Simulation summary

SiMe3(NMe2) adsorbed on fluorinated monoclinic ZrO2(-111), with 18.0 F per nm², intact molecule, surface coverage 0.75 nm^-2; ωB97M-V//r2SCAN+rVV10 (remark: not checked against measurements; the surface is metastable, as it has a lower form; a bond of the surface opens); adsorption energy (negative if bound): -0.92 eV
MoSi2-type Ti2Zn, r2SCAN-relaxed structure; r2SCAN + Boltzmann transport with a constant mean free path (remark: not checked against measurements); transverse orbital magnetoresistance Δρ/ρ at Bλ = 100 T nm (averaged over three axes): 0.49 %; transverse orbital magnetoresistance Δρ/ρ at Bλ = 1000 T nm (averaged over three axes): 23 %; three-axis-averaged longitudinal orbital magnetoresistance at Bλ = 100 T·nm: 0.20 %; three-axis-averaged longitudinal orbital magnetoresistance at Bλ = 1000 T·nm: 9.1 %